Simulation summary

PBEsol against the same structure run on SrCN2 in I4/mcm, compare: structure finished: energy in PBEsol above the lower structure in its try's report = 32 meV per atom
PBEsol against the same structure run on CoSn-type TlPt, compare: structure finished: energy in PBEsol above the lower structure in its try's report = -16 meV per atom